Simulation summary

Task: estimate the DD-r2SCAN result for cobalt in an interstitial position (Co$_{i}$) in baddeleyite-type HfO$_2$ (net spin 2 μB at charge +1 and 1 μB at charge 0, in a metastable form at charge 0) (remark: a lower electronic state was found; such values missed their lab check).
Answer: reorganization energy in charge state +1, from the optimized geometry of charge state 0 1.08 eV, Huang–Rhys factor in charge state +1, starting from the geometry of charge state 0 44, accepting-mode phonon energy ħΩ for charge state +1, along the +1/0 configuration coordinate 20 meV, reorganization energy in charge state 0, from the optimized geometry of charge state +1 1.14 eV, Huang–Rhys factor in charge state 0, starting from the geometry of charge state +1 41 and accepting-mode phonon energy ħΩ for charge state 0, along the +1/0 configuration coordinate 23 meV

Task: estimate the DFT-r2SCAN result for a vanadium substitutional on silicon in beta-Si$_3$N$_4$ [#176] (net spin 0 μB at charge +1 and 1 μB at charge 0) (remark: such values missed their lab check).
Answer: reorganization energy in charge state +1, from the optimized geometry of charge state 0 0.62 eV, Huang–Rhys factor in charge state +1, starting from the geometry of charge state 0 6.7, accepting-mode phonon energy ħΩ for charge state +1, along the +1/0 configuration coordinate 81 meV, reorganization energy in charge state 0, from the optimized geometry of charge state +1 0.65 eV, Huang–Rhys factor in charge state 0, starting from the geometry of charge state +1 7.0 and accepting-mode phonon energy ħΩ for charge state 0, along the +1/0 configuration coordinate 83 meV

Q: What does HISS give for silver in an interstitial position (Ag$_{i}$) in α-quartz SiO$_2$ [#154] (net spin 1 μB at charge 0 and 0 μB at charge -1, in a metastable form at charge 0) (remark: one charge is never the lowest (negative U); such values missed their lab check)?
A: The reorganization energy in charge state 0, from the optimized geometry of charge state -1 is 1.17 eV, the Huang–Rhys factor in charge state 0, starting from the geometry of charge state -1 is 29, the accepting-mode phonon energy ħΩ for charge state 0, along the 0/-1 configuration coordinate is 32 meV, the reorganization energy in charge state -1, from the optimized geometry of charge state 0 is 1.29 eV, the Huang–Rhys factor in charge state -1, starting from the geometry of charge state 0 is 29 and the accepting-mode phonon energy ħΩ for charge state -1, along the 0/-1 configuration coordinate is 36 meV.

Q: What does DFT-r2SCAN give for the vacancy–silicon complex (V$_{N}$–Si$_{Ga}$) in alpha-GaN (net spin 1 μB at charge +1 and 0 μB at charge 0) (remark: a lower electronic state was found; the pair isn't bound at some charges; such values missed their lab check)?
A: The reorganization energy in charge state +1, from the optimized geometry of charge state 0 is 0.90 eV, the Huang–Rhys factor in charge state +1, starting from the geometry of charge state 0 is 42, the accepting-mode phonon energy ħΩ for charge state +1, along the +1/0 configuration coordinate is 19 meV, the reorganization energy in charge state 0, from the optimized geometry of charge state +1 is 0.77 eV, the Huang–Rhys factor in charge state 0, starting from the geometry of charge state +1 is 29 and the accepting-mode phonon energy ħΩ for charge state 0, along the +1/0 configuration coordinate is 22 meV.